1. cubic GaP (space group Pa-3, cubic), lattice fixed to that of GaAs: MS-PBEl calculated minimum direct band gap 0.260 eV; vs experimental value: unstrained GaP (phase not stated): smallest direct gap = 2.77 eV (4 K)
2. rhombohedral YAg2RbCl6 (space group R-3, rhombohedral), lattice fixed to that of KAg2YCl6: r²SCAN calculated minimum direct band gap 3.818 eV
3. K4HClBr2 (space group P2/m), +1.5% biaxial strain in the (001) plane: PBEsol+D3 calculated minimum direct band gap 3.968 eV
4. monoclinic Y2GaScInN5 (space group Cm, monoclinic): GW (G0W0 from r²SCAN) calculated minimum direct band gap 2.844 eV
5. Nb3VO10 (space group Pm): DFT-LDA calculated minimum direct band gap 1.821 eV
6. rhombohedral AlGaIn2P4 (space group R3m, rhombohedral): GW (G0W0 from r²SCAN) calculated minimum direct band gap 1.946 eV
7. monoclinic Hg3PI3 (space group Pm, monoclinic): DFT-LDA calculated minimum direct band gap 0.597 eV
8. AgNCO (space group Cmcm), +1.6% biaxial strain in the (010) plane: HSE06+D3 (remark: doubtful: it relaxed to a cell whose proportions differ from the given one's by over 8%) calculated minimum direct band gap 3.743 eV, strain energy 0.351 meV/atom, average in-plane stress (tensile positive) 0.432 GPa